First-principles data

[PBE0-D3(BJ)/SMD//B3LYP-D4] aqueous Si-O scission with F⁻ as the etching species (SiF3-OSiH3 cluster for SiO2), with 2 extra explicit water molecules and 1 M etchant, via an associative route (remark: this method missed its lab check): Gibbs free energy of the first intermediate (adduct) relative to the separated reactants at 25 °C = -40.0 kJ mol⁻¹, ΔG(separated reactants → transition state 2) for forming the Si–O bond at 25 °C = -18.7 kJ mol⁻¹, Gibbs free energy of the second intermediate (adduct) relative to the separated reactants at 25 °C = -23.0 kJ mol⁻¹, G_rel of the 3rd TS (2 H transfers, T = 25 °C, separated reactants as reference) = 6.6 kJ mol⁻¹, Int3 adduct free energy vs. free reactants (25 °C) = -4.8 kJ mol⁻¹, G_rel of the 4th TS (Si–O bond-breaking step, 25 °C, separated reactants as reference) = -5.3 kJ mol⁻¹